Simulation summary

hydroxylated α-cristobalite SiO₂(101) with 4.9 single silanols per nm², reaction O-VO(OiPr)2* + H2O → O-VO(OH)(OiPr)* + iPrOH (co-reactant's ligand exchange; following O-H* + VO(OiPr)3 → O-VO(OiPr)2* + iPrOH; the grafted V is bonded to one O of the surface), 1.63 nm² surface cell
functional: transition-state theory on r²SCAN+rVV10
remark: this method missed its lab check on barriers; the products lie above the transition state; the reference surface relaxed to a lower form
log10 of the rate of crossing the barrier in s⁻¹ (from the gas at 1 Torr, per free site, 100 °C): 1.7
log10 of the rate of crossing the barrier in s⁻¹ (from the gas at 1 Torr, per free site, 200 °C): 1.5
log10 of the rate of crossing the barrier in s⁻¹ (from the gas at 1 Torr, per free site, 300 °C): 1.3
log10 of the rate of crossing the barrier in s⁻¹ (from the gas at 1 Torr, per free site, 400 °C): 1.2
log10 of the rate constant of crossing the barrier in s⁻¹ (from the adsorbed state, 100 °C): 4.3
log10 of the rate constant of crossing the barrier in s⁻¹ (from the adsorbed state, 200 °C): 5.7

Si(111) with one F on each top Si atom, etch step (*Si)SiF3 + Br(g) → *Si• + SiBrF3(g) (Br• breaking the last Si-Si back bond; once the site has reacted with 2 F2), 1.15 nm² surface cell
functional: transition-state theory on rev-vdW-DF2//r²SCAN+rVV10
remark: r2SCAN+rVV10 missed its lab check on barriers; an adsorbed atom starts beneath the surface; semilocal DFT tends to lower or remove radicals' barriers; without the halogen atom's spin-orbit coupling
log10 of the rate of crossing the barrier in s⁻¹ (from the gas at 1 Torr, per free site, 25 °C): 3.0
log10 of the rate of crossing the barrier in s⁻¹ (from the gas at 1 Torr, per free site, 250 °C): 3.4
log10 of the rate of crossing the barrier in s⁻¹ (from the gas at 1 Torr, per free site, 600 °C): 3.7

otherwise H-covered Ge(110), reaction GeCl2(g) → GeCl2* (addition to dangling bonds; the Ge atom bridges the two sites) at two bonded surface atoms (bare Ge and bare Ge), 1.36 nm² cell
functional: transition-state theory on RPBE//r²SCAN+rVV10
remark: r2SCAN+rVV10 missed its lab check on barriers; a barrierless path may exist; a lower path may exist
log10 of the rate of crossing the barrier in s⁻¹ (from the gas at 1 Torr, per free site, 400 °C): 0.3
log10 of the rate of crossing the barrier in s⁻¹ (from the gas at 1 Torr, per free site, 500 °C): 0.5
log10 of the rate constant of crossing the barrier in s⁻¹ (from the adsorbed state, 300 °C): 10.7

(0001) surface of β-Si₃N₄ covered with NH₂ (6.0 nm⁻²) and NH (6.0 nm⁻²), reaction N-SiH2(NH2)* + NH3 → N-SiH(NH2)2* + H2 (co-reactant's ligand exchange; following N-H* + SiH2(NEt2)2 → N-SiH2(NEt2)* + HNEt2 and then N-SiH2(NEt2)* + NH3 → N-SiH2(NH2)* + HNEt2; the grafted Si is bonded to one NH of the surface), 1.50 nm² supercell
functional: transition-state theory on rev-vdW-DF2//r²SCAN+rVV10
remark: r2SCAN+rVV10 missed its lab check on barriers
log10 of the rate of crossing the barrier in s⁻¹ (from the gas at 1 Torr, per free site, 100 °C): -13.4
log10 of the rate of crossing the barrier in s⁻¹ (from the gas at 1 Torr, per free site, 200 °C): -10.3
log10 of the rate of crossing the barrier in s⁻¹ (from the gas at 1 Torr, per free site, 300 °C): -8.3
log10 of the rate of crossing the barrier in s⁻¹ (from the gas at 1 Torr, per free site, 400 °C): -6.8
log10 of the rate constant of crossing the barrier in s⁻¹ (from the adsorbed state, 100 °C): -7.9
log10 of the rate constant of crossing the barrier in s⁻¹ (from the adsorbed state, 200 °C): -3.9